With r²SCAN, we obtain for hexagonal Cu6 Sb4 Sr1 in No. 174 a lightness in the CIE L*a*b* color space of 79, a CIELAB a* of 1, a b* value of 4 and a C* of 4.
Calculations on tetragonal Ba1 Ca2 Cu1 Sr1 in No. 123 with r²SCAN yield a lightness in the CIE L*a*b* color space of 78, a CIELAB a* of 0.00, a b* value of 0.00 and a C* of 0.00.
Calculations on tetragonal In1 Pa2 Sb3 in No. 115 with r2SCAN+rVV10 yield a lightness in the CIE L*a*b* color space of 77, a CIELAB a* of 3, a b* value of 2 and a C* of 3.
Calculations on tetragonal Cu1 Nb1 Ti2 in No. 123 with r²SCAN yield a lightness in the CIE L*a*b* color space of 81, a CIELAB a* of 0.00, a b* value of 4 and a C* of 4.